{"compound": "HgIn", "space_group": "R-3m, rhombohedral", "system": "substitutional silicon impurity at the indium site, +2.4% equibiaxial strain parallel to (0001), Si doping level 4%", "method": "AM05", "DOS within ~0.4 eV of E_F [states/eV per atom]": 0.384}
{"compound": "Cd4S3Se3Zn2", "space_group": "P3m1, trigonal", "system": "neutral selenium self-interstitial, 36-atom host supercell, chemical potentials taken from the elemental phases", "method": "PET-OMat-S (machine-learned potential)", "energy of formation [eV]": 1.4}
{"compound": "AgAlCu", "space_group": "Imm2, orthorhombic", "system": "(010) face, 4.8 Å thin film", "method": "r2SCAN", "work function Φ [eV]": 4.2}
{"compound": "phenacite-type Ge3N4", "method": "HSE06@PBE", "theoretical minimum direct band gap [eV]": 3.631}
{"compound": "MoAlGe", "space_group": "P3212", "method": "PET-OMat-S (machine-learned potential)", "volume [A^3/atom]": 15}
{"compound": "alpha-SnO", "space_group": "P4/nmm", "system": "sheet, 1 layer", "expt.": "SnO (P4/nmm): ionisation energy 4.65 eV (film, p-type, measured in air, photoelectron spectroscopy in air)", "method": "r²SCAN+D3(BJ)", "IP [eV]": 5.7}
{"compound": "Al3As2P", "space_group": "Cmc21", "method": "HSEsol", "theoretical E_gap [eV]": 2.4}
{"compound": "AuAg3", "space_group": "P63/mmc", "system": "(0001) surface, 9.6 Å film", "method": "PBE", "surface energy [J/m²]": 0.7}
{"compound": "PdSi2Ti", "space_group": "Pmn2_1, orthorhombic", "system": "neutral palladium-on-titanium antisite, 32-atom host supercell, chemical potentials taken from the elemental phases", "method": "r2SCAN", "remark": "doubtful: it includes the strain energy of another functional's geometry", "energy of formation [eV]": 1.4}
{"compound": "BaSr4", "space_group": "R-3m, rhombohedral", "system": "(0001) face, 17.2 Å thin film", "method": "r2SCAN", "work function Φ [eV]": 2.6}
{"compound": "B20 NiSi", "space_group": "P2_13, cubic", "system": "(001) face, 4.5 Å thin film", "method": "r²SCAN+rVV10", "DOS within ~0.2 eV of E_F [states/eV per atom]": 0.396}
{"compound": "cubic perovskite BaF3Li", "system": "substitutional cobalt impurity at the lithium site, 1 out of 8", "method": "PBEsol", "M_tot per cell [Bohr magnetons]": 2, "largest atomic spin magnetic moment [Bohr magnetons]": 1.905}
{"compound": "AsB2N", "space_group": "P-4m2, tetragonal", "system": "neutral vacancy on the nitrogen sublattice, 32-atom host supercell, chemical potentials taken from the elemental phases", "method": "PBE", "energy of formation [eV]": 3.2}
{"compound": "BiIn6P3Sb2", "space_group": "Cm, monoclinic", "method": "MACE-MPA-0 (machine-learned potential)", "volume [A^3/atom]": 32}
{"compound": "B4 MgO", "system": "neutral fluorine interstitial, in the magnesium-rich limit, using a cell of 36 atoms", "method": "PBE", "remark": "doubtful: it includes the strain energy of another functional's geometry", "energy of formation [eV]": 0.1}
{"compound": "zinc blende BiIn", "system": "(110) face, 7.3 Å thin film", "method": "PBEsol", "IP [eV]": 4.2}
{"compound": "RuNiSi2", "space_group": "P4/mmm", "system": "(110) surface, 4.1 Å film", "method": "PBEsol", "DOS within ~0.2 eV of E_F [states/eV per atom]": 0.426}
{"compound": "Si4TaW", "space_group": "C2/m, monoclinic", "system": "(100) face, 4.0 Å thin film", "method": "PET-MAD-S 1.6 (machine-learned potential)", "surface energy [J/m²]": 1.9}
{"compound": "tetragonal SrTiO3", "space_group": "I4/mcm", "expt.": "SrTiO3 (cubic, Pm-3m): formation enthalpy -1684 kJ/mol, or -3.491 eV/atom", "method": "PBE", "formation energy [eV atom⁻¹]": -3.2}
{"compound": "rhombohedral Bi2Se3", "space_group": "R-3m", "system": "sheet, 2 layers", "method": "PBE+D3", "IP [eV]": 5.7}
{"compound": "Si4TaTi3", "space_group": "Fmmm, orthorhombic", "method": "PW91", "formation energy [eV atom⁻¹]": -0.4}
{"compound": "Ge2O8TaY", "space_group": "I-4m2, tetragonal", "method": "PBE", "volume [A^3/atom]": 12}
{"compound": "Ag2Cd", "space_group": "Immm, orthorhombic", "system": "(001) face, 4.5 Å thin film", "method": "PBE", "surface energy [J/m²]": 0.8}
{"compound": "MoSe4W", "system": "2D form", "method": "r²SCAN+rVV10", "IP [eV]": 5.5}